[TPSS] PdCo3 [Cmmm]: net magnetization = 1.42 μB/atom
[DFT (PBE)] Hf9Re4Fe [P63/mmc, no. 194]: net magnetization = 0.00 μB/atom
[DFT (PBEsol)] CaCu5-type LaCo5, +2% equibiaxial strain in (0001): net magnetization = 1.18 μB/atom; vs measured: unstrained LaCo5 (P6/mmm): saturation moment per atom 1.21 μB
[WC] Fe3CoMnNi [P4mm, no. 99] (remark: doubtful): net magnetization = 0.89 μB/atom
[DFT-LDA] RbVMnO6 [Imma, no. 74], ε_biax = +2.25% in the (100) plane, all other strains zero: net magnetization = 0.11 μB/atom
[DFT (PBE)] VNiZn [Imm2], on the lattice of VNiAg: net magnetization = 0.25 μB/atom
[DFT (PBEsol)] NiAlF5 [C2/m, no. 12], ε_biax = +1.6% in the (001) plane, all other strains zero: net magnetization = 0.00 μB/atom
[WC] cubic double perovskite Ba2MgOsO6, pressurized to 3 GPa: net magnetization = 0.17 μB/atom
[DFT (PBE)] Pt2RuNiSi4 [Pm, no. 6]: net magnetization = 0.03 μB/atom
[DFT-LDA] MgMnTe2 [P3m1]: net magnetization = 1.25 μB/atom
[DFT (PBE)] Fe3P2O10 [C2/m, no. 12]: net magnetization = 0.78 μB/atom
[DFT (PBE)] Co2Ge [Pnma, no. 62], under uniaxial strain of -0.75% in the [100] direction: net magnetization = 0.40 μB/atom
[r2SCAN meta-GGA] Fe3CoPd3 [I4mm, no. 107]: net magnetization = 1.68 μB/atom
[r2SCAN meta-GGA] Ca3MnO4F [Cc, no. 9]: net magnetization = 0.44 μB/atom
[DFT (PBE)] NiCo2Si [Fm-3m]: net magnetization = 0.52 μB/atom
[r2SCAN meta-GGA] LiV2O4 [Imma, no. 74]: net magnetization = 0.43 μB/atom
[DFT-LDA] CoAgCu2 [P4/mmm, no. 123]: net magnetization = 0.37 μB/atom
[DFT-LDA] MnP-type FeAs [Pnma, no. 62], +1.6% equibiaxial strain in (001): net magnetization = 0.00 μB/atom
[PBE+U] CsEuCl3 [Pnma]: net magnetization = 1.40 μB/atom
[PBE+U] Sr3Ga2CrO8 [P21, no. 4]: net magnetization = 0.00 μB/atom
[PW91] B20 MnSi [P213, no. 198], under uniaxial strain of +1.6% in the [111] direction: net magnetization = 0.48 μB/atom; vs measured: unstrained MnSi (B20, P213): saturation moment per atom 0.2 μB (spontaneous moment per Mn; helimagnetic in zero field)
[DFT (PBEsol)] Co3ZnF8 [P2/m, no. 10], under uniaxial strain of -1.5% in the [010] direction: net magnetization = 0.75 μB/atom
[DFT (PBE)] V2As2P [C2/m, no. 12]: net magnetization = 0.00 μB/atom
[DFT (PBEsol)] Fe2Co3Pt [Cmmm, no. 65], under uniaxial strain of -3% in the [001] direction: net magnetization = 1.84 μB/atom
[DFT (PBEsol)] ZrCrN2 [P-3m1, no. 164] (remark: not the ground state): net magnetization = 0.58 μB/atom
[DFT (PBEsol)] TiCo6Si6 [P6/mmm, no. 191]: net magnetization = 0.04 μB/atom
[rev-vdW-DF2] CuVP2S6 [C2, no. 5]: net magnetization = 0.20 μB/atom
[r2SCAN meta-GGA] Cs2TlNiF6 [Fm-3m, no. 225]: net magnetization = 0.11 μB/atom
[rVV10] FePd2 [P-3m1, no. 164]: net magnetization = 1.21 μB/atom
[DFT (PBEsol)] CoCu [Cmmm, no. 65], pressurized to 20 GPa: net magnetization = 0.79 μB/atom
[DFT (PBE)] CsCl-type MnZn (remark: not the ground state): net magnetization = 1.46 μB/atom
[DFT-LDA] TiTaO4 [P-421m, no. 113], -2.25% equibiaxial strain in (001): net magnetization = 0.16 μB/atom